[PBE] TiHfCN (space group R3m, No. 160), +3.6% [0001] uniaxial strain: lattice parameter a = 3.132 Å, lattice constant c = 15.95 Å, volumetric mass density = 9.279 g/cm^3, average distance from each atom to its closest neighbor = 2.223 Å, shortest bond length from Ti to its first coordination sphere = 2.187 Å, d_max from Ti to its first coordination shell = 2.242 Å
[PBE] HfSnO₄ (space group Cmmm, No. 65): lattice parameter a = 6.847 Å, cell parameter along the b axis = 6.897 Å, lattice constant c = 3.223 Å, volumetric mass density = 7.882 g/cm^3, average distance from each atom to its closest neighbor = 2.093 Å, shortest bond length from O to its first coordination sphere = 2.086 Å
[PBEsol] ordered Mg₀.₅Cd₀.₅Cl₂, nanosheet: lattice parameter a = 6.429 Å, cell parameter along the b axis = 7.457 Å, average distance from each atom to its closest neighbor = 2.530 Å, thickness between the outermost atoms = 2.841 Å, shortest bond length from Cd to its first coordination sphere = 2.620 Å, d_max from Cd to its first coordination shell = 2.626 Å
[PBEsol] CdAgPO₄ (space group Cmcm, No. 63), biaxial ε∥ = -1.5%, (001) plane: lattice parameter a = 5.484 Å, cell parameter along the b axis = 8.908 Å, lattice constant c = 6.991 Å, volumetric mass density = 6.131 g/cm^3, average distance from each atom to its closest neighbor = 1.757 Å, shortest bond length from P to its first coordination sphere = 1.538 Å
[PBEsol] ReMoS₄, nanosheet, uniaxial ΔL/L0 = +1.6% along the in-plane direction orthogonal to a shortest lattice vector: lattice parameter a = 3.075 Å, cell parameter along the b axis = 5.543 Å, average distance from each atom to its closest neighbor = 2.380 Å, thickness between the outermost atoms = 3.277 Å, shortest bond length from Mo to its first coordination sphere = 2.387 Å, d_max from Mo to its first coordination shell = 2.454 Å
[LDA] PtNi3Ge4 (space group Pmc21), +3% uniaxial strain along [100]: lattice parameter a = 7.111 Å, cell parameter along the b axis = 5.745 Å, lattice constant c = 5.354 Å, volumetric mass density = 10.05 g/cm^3, average distance from each atom to its closest neighbor = 2.341 Å, shortest bond length from Ge to its first coordination sphere = 2.313 Å
[PBEsol] BaHf₂O₅ (space group C2/m, No. 12): lattice parameter a = 18.14 Å, cell parameter along the b axis = 4.079 Å, lattice constant c = 9.743 Å, volumetric mass density = 8.130 g/cm^3, average distance from each atom to its closest neighbor = 2.081 Å, lattice angle β of the conventional cell = 102.5 °
[PBE] HfO₂ (space group P4₂/nmc, No. 137), biaxial ε∥ = -2%, (001) plane: lattice parameter a = 3.517 Å, lattice constant c = 5.278 Å, volumetric mass density = 10.71 g/cm^3, average distance from each atom to its closest neighbor = 2.043 Å, shortest bond length from Hf to its first coordination sphere = 2.043 Å, d_max from Hf to its first coordination shell = 2.043 Å [expt.: unstrained HfO2 (phase not stated): density = 10.2 g/cm³]